formula; symmetry; case; theory; remark; result
Mo3Co2Ni; P-6m2; -; DFT (LDA); doubtful: it includes the strain energy of another functional's geometry; formation energy 0.2 eV/atom
Cs2MgSnTe4; I-42m, tetragonal; -; DFT-r2SCAN; -; "lowest optical phonon at the zone centre (negative if imaginary) 41.94 cm⁻¹; mean electronic relative permittivity 5.404; long-wavelength refractive index (mean over directions) 2.325"
BaAgZn2; R-3m, rhombohedral; -; DFT-r2SCAN; without LO-TO splitting; highest zone-center phonon frequency 166 cm-1
Sr4SnTe5; I4/mmm, tetragonal; -0.75% uniaxial deformation along [001]; DFT-HSE06; -; calculated smallest direct gap 1.220 eV